## CGe₂Si₄Sn (space group Cm)
DFT-PBEsol results
remark: doubtful: the cell and its end members may not have kept one structure
energy of mixing from Si4CGe3 and Si4CSn3 in the Cm structure: 87.86 meV/atom